First-principles data

Compound; Symmetry; Theory; Volume [Å³ per atom]
Ti3Ru; P4/mmm; PET-OMAD-S (machine-learned potential); 15.3
orthorhombic HfV₂P; Cmcm, no. 63; GGA-PBEsol; 14.5